Calculated properties

Crystal	System	Theory	Remark	Stable charge state q for any EF in the a-InGaZnO4 gap [e]
Hf_Ga defect near the interface between amorphous Al2O3 and the amorphous InGaZnO4 beneath it	at a depth of 0.4 Å in amorphous InGaZnO4 from interface 2, 5-fold coordinated by O	TASK	one site in one model; shallow levels aren't counted	1